{"compound": "amorphous SiO2 of ordinary density, built by bond switching", "system": "reaction Si-O + H2O → Si-OH + H-O of one molecule with one Si-O bond, at one 1.6 Å bond picked as typical, with the attacked Si bonded to 4 O, and the leaving O to 2 Si at an angle of 156° to the bond", "method": "PBE0-D3(BJ) on r²SCAN+rVV10 geometries", "remark": "not checked against measurements; the glass is a bond-switching model", "E(pre-reaction complex) − E(empty glass) − E(free molecule) [eV]": -0.44}
{"compound": "otherwise H-covered 4H-SiC(0001) with bilayer steps", "system": "reaction Al(CH3)3(g) → Al(CH3)2* + CH3* (dissociative adsorption) at two neighbouring atoms of a step's edge (bare C and bare C), 2.62 nm² cell", "method": "RPBE//r²SCAN+rVV10", "remark": "r2SCAN+rVV10 missed its lab check on barriers; a barrierless path may exist; a lower path may exist; a spin crossing wasn't calculated; its electronic state is in doubt", "barrier height referenced to the adsorbed state [eV]": 1.14, "relative energy of the transition state (zero = separated reactants) [eV]": 1.34, "E_a,rev [eV]": 3.29, "energetic span δE, max(E_j − E_i) with state j after state i [eV]": 1.34}
{"compound": "c-BAs", "system": "Fe_B, [defect] = 1×10²⁰ cm⁻³, q = +1, ignoring scattering from mobile carriers", "method": "HSE06 (partly with r²SCAN force constants) + T-matrix and Boltzmann transport", "remark": "the same calculation in r2SCAN missed its lab check on dopants that give free carriers; from a small supercell, whose images affect the defect strongly", "average inverse relaxation time for phonon-defect scattering at 1.5 THz [ns⁻¹]": 0.33, "average inverse relaxation time for phonon-defect scattering at 2 THz [ns⁻¹]": 1.2, "average inverse relaxation time for phonon-defect scattering at 3 THz [ns⁻¹]": 23, "average inverse relaxation time for phonon-defect scattering at 4 THz [ns⁻¹]": 120, "average inverse relaxation time for phonon-defect scattering at 6 THz [ns⁻¹]": 63, "average inverse relaxation time for phonon-defect scattering at 8 THz [ns⁻¹]": 33}
{"compound": "unsupported (100) nanosheet comprising 7 cationic layers of m-HfO2 (P21/c)", "system": "clean surface", "method": "r²SCAN+rVV10", "remark": "not checked against measurements", "⟨q_Bader⟩ of cations in cation layer 1 (numbered from the higher-E_vac side) [e]": 2.57, "⟨q_Bader⟩ of cations in cation layer 2 (numbered from the higher-E_vac side) [e]": 2.64, "⟨q_Bader⟩ of cations in cation layer 3 (numbered from the higher-E_vac side) [e]": 2.65, "⟨q_Bader⟩ of cations in cation layer 4 (numbered from the higher-E_vac side) [e]": 2.65, "⟨q_Bader⟩ of cations in cation layer 5 (numbered from the higher-E_vac side) [e]": 2.65, "⟨q_Bader⟩ of cations in cation layer 6 (numbered from the higher-E_vac side) [e]": 2.63}
{"compound": "Bi3Se4", "space_group": "R-3m", "system": "r2SCAN structure", "method": "r²SCAN with spin–orbit coupling", "remark": "without dispersion, so weakly bound layers or chains may lie too far apart", "(ρ₀λ)_a, constant mean free path [×10⁻¹⁶ Ω m²]": 30.5, "ρ₀λ product along c (constant mean free path approximation) [×10⁻¹⁶ Ω m²]": 78.9, "ρλ product (constant mean free path, from the direction-averaged conductivity) [×10⁻¹⁶ Ω m²]": 38.3}
{"compound": "the reaction SiF* → F* + Si* on Ir(211)", "method": "r²SCAN+rVV10//rev-vdW-DF2", "remark": "not checked against measurements", "reaction energy for separately adsorbed reactants and products [eV]": 1.29}
{"compound": "amorphous In-Ga-O with In:Ga = 1:1", "system": "O atom (bonded to 2 In and 1 Ga; 3.43 Å from the defect) at interstitial H (charge +1; as a hydroxyl; nearest metals In at 2.7 Å, In at 2.7 Å, In at 2.9 Å, Ga at 2.9 Å and In at 3.0 Å)", "method": "DFT (r2SCAN)", "remark": "not checked against measurements; a learned potential made the glass; without the cell's charged background, about 0.2 eV higher per unit of positive charge; with the core hole its sign may differ", "ΔE_B(O 1s, initial state) with respect to the pristine-film O average [eV]": -0.12, "initial-state chemical shift of the O 1s XPS binding energy from the same atom's defect-free value [eV]": -0.01}
{"compound": "ionizing collision of an electron with a free MnO2Cl molecule producing MnO2 + Cl⁺ + 2e", "method": "CCSD(T)//ωB97X-D3(BJ)", "remark": "not checked against measurements; some of this molecule's thresholds have a large triples correction; a ground state's spin is unsure; spin-contaminated", "0 K thermochemical limit for the reaction [eV]": 16.33}
{"compound": "cubic Pt", "space_group": "Fm-3m", "system": "shear plane (111), shear direction [11-2], remaining stresses zero", "method": "DFT (r2SCAN)", "remark": "a lower, probably false magnetic state was set aside; run without spin, though a magnetic state lies lower at the highest stress", "relative volume change at 1.4% shear strain [%]": 0.0, "relative volume change at 2.4% shear strain [%]": 0.0, "relative volume change at 3% shear strain [%]": 0.0, "relative volume change at 3.5% shear strain [%]": 0.1, "relative volume change at 4.4% shear strain [%]": 0.1, "relative volume change at 5.2% shear strain [%]": 0.1}
{"compound": "amorphous In-Zn-O with In:Zn = 5:1", "system": "O atom (bonded to 3 In; 3.89 Å from the defect) at interstitial H (charge -1; as H on metal; nearest metals In at 1.9 Å, In at 1.9 Å, Zn at 2.8 Å, Zn at 2.9 Å and In at 3.1 Å)", "method": "DFT (r2SCAN)", "remark": "not checked against measurements; a learned potential made the glass; usually not the lowest form at this charge; includes a lasting rearrangement of the glass; without the cell's charged background, about 0.2 eV higher per unit of positive charge; with the core hole its sign may differ", "ΔE_B(O 1s, initial state) with respect to the pristine-film O average [eV]": -0.36, "initial-state chemical shift of the O 1s XPS binding energy from the same atom's defect-free value [eV]": 0.01}
{"compound": "polar orthorhombic (Pca21) Hf0.5Zr0.5O2 with Y on 6.25% of the cation sites and compensating vacancies on 1.56% of the O sites", "system": "(001) film at -1% biaxial strain, one quasi-random Hf15Zr15Y2O63 cell, uniform polarization reversal with the polar and spacer layers swapping roles", "method": "DFT (LDA)", "remark": "the same calculation in r2SCAN+rVV10 missed its lab check; real films switch at far lower fields", "intrinsic coercive field from the maximum slope of the switching path, forward [MV/cm]": 9.5, "intrinsic coercive field from max. dE/dP along the path, backward switching [MV/cm]": 7.0}
{"compound": "asymmetric 76° grain boundary (-1 -5 2)/(-1 1 0) in C49 ZrSi2", "method": "r²SCAN + Landauer transport", "remark": "this method missed its lab check on pure metals' clean boundaries", "Sharvin-corrected specific resistance [fΩ m²]": 4.57, "R̄ (incident from (-1 -5 2) grain) [%]": 60.9, "R̄ (incident from (-1 1 0) grain) [%]": 58.5, "Landauer–Büttiker conductance per unit area [×10¹⁵ S/m²]": 0.1307}
{"compound": "a-MoO3 with 4.1 OH/nm² (Mo native oxide model)", "system": "reaction O-H* + HfCpCl3 → O-Hf(C5H5)Cl2* + HCl (HfCpCl3 = trichloro(cyclopentadienyl)hafnium), lateral cell area 1.46 nm², under 10 Pa of gas", "method": "transition-state theory on rev-vdW-DF2//r²SCAN+rVV10", "remark": "not checked against measurements; one patch of a glass that a learned potential made", "Arrhenius activation energy of the gaseous product's desorption step, 250 °C [eV]": 0.47, "log10 k in s⁻¹ for the product desorption step at 250 °C": 11.5}
{"compound": "amorphous In-Ga-Zn oxide (In:Ga:Zn = 2:1:2)", "system": "O atom (neighbours Ga at 1.92 Å (which has 4 O), In at 2.11 Å (5 O), In at 2.21 Å (4 O); 3.25 Å from the defect) at an O vacancy (charge +1; the missing O was bonded to 3 In and 1 Zn; nearest metals In at 2.0 Å, Zn at 2.1 Å, In at 2.2 Å, In at 2.6 Å and Zn at 3.6 Å)", "method": "LAK on r²SCAN geometries", "remark": "a learned potential made the glass; this form is never the stable one in HSE06", "s-projected atomic spin population (PAW sphere) [electrons]": 0.004, "p-orbital spin population in the atom's PAW sphere [electrons]": 0.039}
{"compound": "aqueous cleavage of the Si-O bond of Si(OSi(OH)3)2F-OSi(OH)3 (a cluster model of SiO2) by H3PO4", "system": "3 additional explicit water molecules, 1 M etchant, associative mechanism", "method": "PBE0-D3(BJ)/SMD//B3LYP-D4", "remark": "this method missed its lab check", "Δ‡G at 25 °C (greatest increase from the reactants or any preceding local minimum) [kJ mol⁻¹]": 77.0, "log10 of the per-bond transition state theory rate in s⁻¹ at 25 °C in 1 M etchant": -0.7}
{"compound": "otherwise adsorbate-free Si(001)-(2×1)", "system": "reaction CH3* + H* → CH4(g) (recombinative desorption) at the two atoms of one dimer (Si-CH3 and Ge-H), periodic surface cell, 2.36 nm²", "method": "RPBE//r²SCAN+rVV10", "remark": "r2SCAN+rVV10 missed its lab check on barriers; a higher saddle may lie on the way; other bonds change too; the surface rearranged as it relaxed", "E_a [eV]": 2.14, "reverse barrier height with respect to the products in their adsorbed state [eV]": 1.26}
{"compound": "a 4-atom Pt cluster on Al(111)", "system": "lowest flat-lying form", "method": "r²SCAN+rVV10", "shortest intracluster Pt–Pt distance [Å]": 2.70, "min. distance to a surface aluminum atom [Å]": 2.34, "m_s of the cluster (Hirshfeld, net) [Bohr magnetons]": 0.0, "cluster adhesion energy referenced to the unrelaxed gas-phase cluster in its supported shape (positive means bound) [eV]": 18.49}
{"compound": "bare, unpassivated (-111) surface of the monoclinic polymorph of ZrO2", "system": "Ru atom (bonded to 10 C) of intact adsorbed Ru(EtCp)2, 0.75 nm⁻² coverage", "method": "PBEsol ΔSCF on r²SCAN+rVV10 geometries", "remark": "its lab check passed, but had no case like this; its calibration, in a metal, may not carry over; less sure for a transition metal in a compound", "Ru 3d5/2 binding energy (referenced to the vacuum level of the adsorbate-free surface, calibrated to one measured line) [eV]": 285.47}
{"compound": "FE Hf0.5Zr0.5O2(001) (Pca2_1) between Si-terminated MoSi2(001) plates with no voltage across them", "system": "8 cation planes thick, ordered alloy, tetragonal MoSi2 strained to fit the film, abrupt single-domain model, polarization counted from cubic fluorite", "method": "PBEsol on r²SCAN+rVV10 geometries", "remark": "the same calculation in HSE06 missed its lab check", "electron barrier height for polarization directed away from the interface [eV]": 1.29, "electron SBH at the interface on the head side of the polarization vector [eV]": 1.93, "p-type SBH (polarization away from the interface) [eV]": 2.77, "p-type SBH (polarization into the interface) [eV]": 2.13}
{"compound": "Si(111):H (1 H per top Si) + 1.7 HCl/nm²", "system": "recoil ejection of SiH2 from the surface, SiH2 group with 2 Si–Si bonds to the solid and its Si at 0.93 Å below the outermost atom, launched as a whole along the outward normal, 1.15 nm² surface cell, T = 0 K", "method": "HSE06 on r²SCAN geometries", "remark": "the same calculation in r2SCAN missed its lab check on differences between elements' cohesive energies", "energy required to fully detach neutral SiH2 without re-optimisation of either fragment [eV]": 4.96}
{"compound": "O-site Cl dopant in amorphous InGaZnO (In/Ga/Zn = 5/1/6)", "system": "4-fold O site, pre-defect Zn–O distances 1.91/1.93/1.94/1.98 Å", "method": "HISS", "remark": "a learned potential made the glass; not checked against measurements; one site in one model", "ΔE_rxn of O vacancy filling (½Cl2 reference, charge 0 → +1, E_F = E_C, negative when favored) [eV]": -1.71, "ΔE_rxn of O vacancy filling (½Cl2 reference, charge +2 → +1, E_F = E_C, negative when favored) [eV]": -2.75}
{"compound": "cubic TiN", "space_group": "Fm-3m", "system": "self-supporting film (orientation (110), thickness 0.45 nm), thickness 3 ML, temperature 300 K, current direction [1-10]", "method": "RPBE on rescaled r²SCAN geometries", "remark": "not checked against measurements", "ballistic conductance per unit width for a Fermi level shift of -0.2 eV [G₀/nm]": 4.86, "ballistic conductance per unit width for a Fermi level shift of -0.1 eV [G₀/nm]": 5.15, "ballistic conductance per unit width for a Fermi level shift of +0.1 eV [G₀/nm]": 6.28, "ballistic conductance per unit width for a Fermi level shift of +0.2 eV [G₀/nm]": 6.91}
{"compound": "gaseous SiH(OH)", "system": "name: hydrido(hydroxo)silicon", "method": "binary-encounter-Bethe (BEB) theory on Hartree-Fock orbitals with an ωB97M-V threshold", "remark": "not checked against measurements", "total electron impact ionisation cross-section at 10 eV [Å²]": 0.224, "total electron impact ionisation cross-section at 12 eV [Å²]": 0.702, "total electron impact ionisation cross-section at 15 eV [Å²]": 1.33, "total electron impact ionisation cross-section at 20 eV [Å²]": 2.57, "total electron impact ionisation cross-section at 30 eV [Å²]": 4.24, "total electron impact ionisation cross-section at 50 eV [Å²]": 5.41}
{"compound": "InGaZnO4 in a low-density amorphous state at 5.53 g/cm³", "system": "Zn atom (bonded to 4 O; 3.65 Å from the defect) at interstitial H (charge -1; as a hydroxyl; nearest metals Zn at 2.4 Å, Zn at 2.6 Å, In at 2.8 Å, Zn at 3.2 Å and In at 3.3 Å)", "method": "DFT (r2SCAN)", "remark": "not checked against measurements; a learned potential made the glass; metals trap two of the electrons, and in HSE06 such forms are almost never as stable as charge +1; without the cell's charged background, about 0.2 eV higher per unit of positive charge; with the core hole its sign may differ", "ΔE_B(Zn 1s, initial state) with respect to the pristine-film Zn average [eV]": 0.17, "initial-state chemical shift of the Zn 1s XPS binding energy from the same atom's defect-free value [eV]": -0.01}
{"compound": "ZnTe", "system": "P_Zn", "method": "r²SCAN+rVV10", "remark": "this charge state isn't settled", "Bader charge of the P atom in charge state -1 [e]": -0.18}
{"compound": "surface-bound atomic fluorine on molybdenum (110)", "system": "F coverage 1.8 atoms/nm², lowest-energy site", "method": "rev-vdW-DF2", "perpendicular height of fluorine measured from the outermost atoms of the clean surface [Å]": 1.50, "closest fluorine–molybdenum contact distance [Å]": 2.16, "QTAIM charge of F [e]": -0.73}
{"compound": "F-for-O substitution in amorphous In-Ga oxide with 3 In to every 1 Ga", "system": "mean across sites", "method": "hybrid DFT (HSE06)", "remark": "a learned potential made the glass; not checked against measurements", "ΔE_rxn of O vacancy filling (½F2 reference, charge +2 → +1, E_F = E_C, negative when favored) [eV]": -3.98}
{"compound": "electron-induced dipolar dissociation of gaseous CF3CH2OCF2CHF2 into F⁻ and CHF2CFOCH2CF3⁺", "system": "parent molecule: 1,1,2,2-tetrafluoroethyl 2,2,2-trifluoroethyl ether", "method": "r²SCAN-D4//ωB97X-D3(BJ)", "remark": "not checked against measurements", "0 K thermochemical limit for the reaction [eV]": 9.43}
{"compound": "SiH3 on unpassivated, bare Rh(111)", "system": "coverage 1.01 per nm², reacted: split into SiH (on Rh) and 2 × H (on Rh), 2 Si-H bonds opened", "method": "r²SCAN+rVV10", "shortest interfacial Si-Rh bond, adsorbate Si to substrate Rh [Å]": 2.28, "shortest interfacial H-Rh bond, adsorbate H to substrate Rh [Å]": 1.79}
{"compound": "wurtzite AlN with B on 16.7% of the cation sites and Y on 16.7% of the cation sites", "system": "stress-free, one quasi-random Al32B8Y8N48 cell", "method": "DFT (r2SCAN)", "remark": "the same calculation in r2SCAN+rVV10 missed its lab check", "high-frequency relative permittivity ε_∞ perpendicular to c": 4.90, "ε_∞,∥": 4.97}
{"compound": "gas-phase dissociation ZrCl3(OPh)⁺ → ZrCl2(OPh)⁺ + Cl", "method": "ωB97M-V//ωB97X-D3(BJ)", "remark": "not checked against measurements", "ΔE of dissociation at 0 K [eV]": 3.68}
{"compound": "Cu3Au-type NbIr3", "system": "r2SCAN-relaxed structure", "method": "LAK + Boltzmann transport with a constant mean free path", "remark": "not checked against measurements", "orbital magnetoresistance with the field perpendicular to the current (three-axis average, field × mean free path = 100 T nm) [%]": 0.37, "orbital magnetoresistance with the field perpendicular to the current (three-axis average, field × mean free path = 1000 T nm) [%]": 23, "three-axis-averaged longitudinal orbital magnetoresistance at Bλ = 100 T·nm [%]": 0.044, "three-axis-averaged longitudinal orbital magnetoresistance at Bλ = 1000 T·nm [%]": 1.1}